Fe₆Mn₂Ta (I4₁/amd) / r²SCAN / net spin moment: 2.16 μB/atom
Al₆NiCu₅Se₁₀S₂ (Pmm2) / r²SCAN (remark: the magnetic order is undecided) / largest atomic magnetic moment: 0.91 Bohr magnetons / volume magnetization μ0M: 0.02 T / absolute value of the spin polarization at EF: 100 % / FM stabilisation energy against the most favourable competing order: 0.0 meV per magnetic atom
Ba₃B₂ (I4/mmm) / r²SCAN / average volume per atom: 40.9 A^3/atom
VTi₄N₄ (I4/m), spin polarization neglected / r²SCAN / bulk modulus B0: 254 GPa
GaMg₂LaO₅ (Cmcm) / r²SCAN / calculated energy gap: 2.97 eV
CoNbB (Pmma) / r²SCAN / crystallographic density Dx: 8.14 g/cm^3 / energy relative to competing phases: 17 meV atom⁻¹ / cohesion energy: 6.33 eV per atom / DOS at the Fermi level: 0.27 per eV per atom
NbAlPtO₆ (P312) / r²SCAN / crystallographic density Dx: 7.40 g/cm^3 / energy relative to competing phases: 147 meV atom⁻¹ / cohesion energy: 5.76 eV per atom
WBi₆O₁₂ (R3̄) / r2SCAN+rVV10 / net spin moment: 0.00 μB/atom